Calculated properties

RPA, on RPBE's structures run on Dy2Rh6B (Fm-3m), (111) surface finished: adsorption energy ΔE_ads of H at the random-phase approximation (RPA) level = -0.95 eV, CO adsorption energy (RPA) = -1.92 eV, RPA adsorption energy of H relative to that of CO = 0.97 eV
rev-vdW-DF2 run on TaS₂ (P6̄m2) finished: magnetic moment per atom = 0.00 Bohr magnetons per atom
DFT (r2SCAN) run on eta2-CuAl, (5 1 1̄) surface plane finished: surface energy γ = 1.44 J/m^2
DFT (r2SCAN) run on Ca₃PdCu (R3), (022̄1) surface plane finished: surface energy γ = 0.73 J/m^2
hybrid DFT (HSE06) run on Ba(SCN)Cl (P2₁/m) finished: computed bandgap energy = 5.25 eV
DFT (r2SCAN) run on Tb₅CoBi₂ (Pnma) finished: shear elastic modulus = 31 GPa, elastic modulus (E) = 78 GPa
the study of doping limits (r2SCAN+rVV10, against HSE06's band edges) run on CsIn₅S₈ (C2/m) finished: n-type doping limit below the conduction band minimum = 0.025 eV
DFT (r2SCAN) run on Hf3Nb2As3 (P63/mcm), (10-10) surface finished: workfunction = 4.40 eV